First-principles data

Task: estimate the PBE result for ordered Hf0.6Ti0.4N [R-3m, rhombohedral] (uniaxial strain ∥ [0001]: +1%).
Answer: electronic DOS in a window of about ±0.2 eV centered on the Fermi energy 0.363 states/eV per atom, energy difference ΔE with respect to the unstrained lattice 1.101 meV/atom and stress along the uniaxial loading direction (positive for tension) 3.400 GPa

Task: estimate the PW91 result for Nd2AgGa [P4/mmm, tetragonal] (at a pressure of 6 GPa).
Answer: electronic DOS in a window of about ±0.2 eV centered on the Fermi energy 7.088 states/eV per atom, spin polarization near the Fermi level 91.96 % and maximum spin magnetic moment on a single atom 3.374 Bohr magnetons

Q: What does r2SCAN give for AuCuNiSn [Pmn2_1, orthorhombic]?
A: The electronic DOS in a window of about ±0.2 eV centered on the Fermi energy is 0.425 states/eV per atom.

Q: What does PBEsol give for Ta2CrV2N5 [P3m1, trigonal] (uniaxial strain ∥ [0001]: +0.5%)?
A: The electronic DOS in a window of about ±0.2 eV centered on the Fermi energy is 0.247 states/eV per atom, the energy difference ΔE with respect to the unstrained lattice is 0.563 meV/atom and the stress along the uniaxial loading direction (positive for tension) is 4.112 GPa.

Task: estimate the rVV10 result for ZnSiN2 [P-6m2, hexagonal].
Answer: electronic DOS in a window of about ±0.2 eV centered on the Fermi energy 0.306 states/eV per atom and average Fermi velocity 4.320 10⁵ m/s

Task: estimate the GFN1-xTB (tight binding) result for Ge [Ia-3] (at 8 GPa).
Answer: electronic DOS in a window of about ±0.2 eV centered on the Fermi energy 0.176 states/eV per atom and H − H_diamond 48.53 meV/atom

Q: What does vdW-DF2 give for TiMoRu3Ni3 [P4mm, tetragonal]?
A: The electronic DOS in a window of about ±0.2 eV centered on the Fermi energy is 0.908 states/eV per atom.

Q: What does r2SCAN give for Ag [R-3m, rhombohedral]?
A: The electronic DOS in a window of about ±0.2 eV centered on the Fermi energy is 0.259 states/eV per atom and the average Fermi velocity is 13.98 10⁵ m/s.